First-principles data

* hexagonal ReSTe (P-6m2): hybrid DFT (HSE06) (remark: doubtful: it includes the strain energy of another functional's geometry) formation energy from the elements 0.02 eV atom⁻¹
* monoclinic LuAlSi2O7 (C2): hybrid DFT (HSE06) (remark: doubtful: it includes the strain energy of another functional's geometry) mixing enthalpy with respect to C2/m Lu2Si2O7 and C2/m Al2Si2O7 6.035 meV per atom
* cubic MnFePtGa (F-43m): PBEsol+SOC density of electronic states g(E) within roughly 0.2 eV on either side of the Fermi level 0.686 states/eV per atom, largest single-site spin moment (m_max) 2.957 μ_B, maximum absolute m_orb over all atomic sites 0.045 μ_B
* orthorhombic Sn3Ge5 (Pmm2): DFT (PBEsol) atomic volume 27.1 Å³ per atom
* tetragonal La2Pt (I4/mcm), at the lattice parameters of La2Ni: DFT (r2SCAN) density of electronic states g(E) within roughly 0.2 eV on either side of the Fermi level 1.012 states/eV per atom, Drude ħω_p (rms average over x, y and z) 3.594 eV, intraband plasma energy for polarisation parallel to the basal plane 3.127 eV, intraband plasma frequency ωp (E ∥ c) 4.382 eV, direction-averaged ρλ 16.25 10⁻¹⁶ Ω m², resistivity–mean free path product in the basal plane 19.40 10⁻¹⁶ Ω m²
* orthorhombic AlBNP (Pmm2), -3% biaxial strain parallel to (010): r2SCAN+D4 density of electronic states g(E) within roughly 0.2 eV on either side of the Fermi level 0.145 states/eV per atom, mean in-plane stress (negative in compression) -6.755 GPa
* rhombohedral LaHfN2 (R-3m): DFT (PBEsol) elastic Debye temperature θD 481.4 K
* trigonal KAsS2 (P-3m1): DFT (r2SCAN) mh* (harmonic average over directions) 0.911 m_e
* trigonal Pt3SeS3Te2 (P3m1), +2.4% (0001) biaxial strain, out-of-plane dimension fixed: r2SCAN+D3(BJ) (remark: without LO-TO splitting) highest Γ-point phonon frequency 297 1/cm
* TiV3 (Fm-3m): hybrid DFT (HSE06) atomic volume 13.9 Å³ per atom
* cubic AuGaSn (F-43m): rev-vdW-DF2 calculated E_gap 0.00 eV
* cubic MnHfF6 (Fm-3m): MGGAC net spin moment 0.63 Bohr magnetons per atom
* hexagonal TaSi2C3 (P6_3mc): MACE-MPA-0 (machine-learned potential) atomic volume 11.8 Å³ per atom
* tetragonal Ga4AlP4As (I-4m2): r2SCAN+SOC formation energy from the elements -0.55 eV atom⁻¹
* tetragonal ScRhAu2 (P4/mmm), uniaxial [110] strain of -3%: hybrid DFT (HSE06) frequency of the lowest Γ-point optical mode (negative values denote imaginary frequencies) 91.24 1/cm
* trigonal Zr3S2Se3Te (P3m1): rVV10 (remark: without LO-TO splitting) highest Γ-point phonon frequency 295 1/cm
* hexagonal Zr6BSi2 (P-62m): DFT (r2SCAN) density of electronic states g(E) within roughly 0.2 eV on either side of the Fermi level 0.751 states/eV per atom
* orthorhombic MgLuAlO4 (Imma), +2% [010] uniaxial strain, lateral dimensions fixed: DFT (r2SCAN) frequency of the lowest Γ-point optical mode (negative values denote imaginary frequencies) 75.51 1/cm, average ε∞ 3.347, polarization-averaged long-wavelength refractive index 1.829
* hexagonal Eu2PdCuP2 (P-6m2), at the lattice parameters of Ca2PdCuP2: PBEsol+SOC density of electronic states g(E) within roughly 0.2 eV on either side of the Fermi level 1.906 states/eV per atom, largest single-site spin moment (m_max) 6.421 μ_B, maximum absolute m_orb over all atomic sites 0.489 μ_B
* Sc2SbSe (R3m): DFT (LDA) atomic volume 21.8 Å³ per atom
* orthorhombic Cu3Ni3Sn2 (Fmmm): PET-OMat-S (machine-learned potential) atomic volume 13.6 Å³ per atom
* orthorhombic CdPb2Sn2Te5 (Imm2): DFT (r2SCAN) (remark: without LO-TO splitting) highest Γ-point phonon frequency 121 1/cm
* trigonal Zr2SSeTe2 (P3m1), uniaxial [11-20] strain of +1%: r2SCAN+D3(BJ)-ATM atomic volume 27.9 Å³ per atom
* cubic AgCr4NiTe8 (F-43m): DFT (LDA) net spin moment 0.74 Bohr magnetons per atom